Cs2UCl4F2 [P-1] was studied in r2SCAN+U, where its mean Bader charge (Cs) equals 0.90 e, its mean Bader charge (U) equals 2.60 e, its mean Bader charge (Cl) equals -0.74 e and its mean Bader charge (F) equals -0.72 e. Within r²SCAN, Hf3Zn2 [P4/mmm] is found to have a mean Bader charge (Hf) of 0.72 e and a mean Bader charge (Zn) of -1.08 e. the francium rubidium fluoride FrRb4F5 [#12] was studied in r²SCAN, where its mean Bader charge (Fr) equals 0.90 e, its mean Bader charge (Rb) equals 0.88 e and its mean Bader charge (F) equals -0.89 e. Within r2SCAN+U, the calcium zirconium vanadium oxide CaZrV2O7 [#5] is found to have a mean Bader charge (Ca) of 1.61 e, a mean Bader charge (Zr) of 2.70 e, a mean Bader charge (V) of 2.16 e and a mean Bader charge (O) of -1.23 e.